First-principles data

compound  symmetry  system  theory  result
Zr3TiPt4Si4  No. 6  Pd-for-Pt substitution (site 4 of 4), site fraction 1/8  r2SCAN meta-GGA  length of lattice vector a 6.569 angstrom; unit-cell edge length b 3.881 angstrom; lattice parameter c 7.516 angstrom; doped-site bond distance d_avg, averaged over the 12 nearest neighbours 2.813 angstrom; volumetric strain based on volume per atom 0.006 %
orthorhombic nickel monosilicide  No. 62  Au-for-Ni substitution, Au doping level: 25%  DFT (PBE)  length of lattice vector a 5.267 angstrom; unit-cell edge length b 3.502 angstrom; lattice parameter c 5.849 angstrom; doped-site bond distance d_avg, averaged over the 10 nearest neighbours 2.658 angstrom; volumetric strain based on volume per atom 10.31 %